DFT results

[r²SCAN] CaBe15S16 in I-43m: net magnetic moment μ = 0.00 μ_B/atom
[r²SCAN] BaIr2B2 in I4/mmm: net magnetic moment μ = 0.00 μ_B/atom